Computed values

According to vdW-DF2, methanol adsorbed on clean Ru(10-10) (coverage 1.09 per nm², intact) has a shortest bond from adsorbate O to surface Ru of 2.33 Å.